We ran GGA-PBEsol on VMoN (space group P4/nmm) (on the lattice of NbMoN) and found that its frequency of the lowest Γ-point optical mode (negative values denote imaginary frequencies) is 111.3 1/cm. When ordered Rb0.5K0.5Au2P (space group I-4) is calculated with MACE-MPA-0 (machine-learned potential), the frequency of the lowest Γ-point optical mode (negative values denote imaginary frequencies) is 16.81 1/cm. We ran GGA-PBEsol on Zr3Ti3Ge2As (space group P-62m) (+2% biaxial strain in the (0001) plane, other dimensions held) and found that its frequency of the lowest Γ-point optical mode (negative values denote imaginary frequencies) is 131.4 1/cm. When CdHg4Zn3Te8 (space group P3m1) is calculated with Stillinger-Weber (force field), the frequency of the lowest Γ-point optical mode (negative values denote imaginary frequencies) is 15.48 1/cm.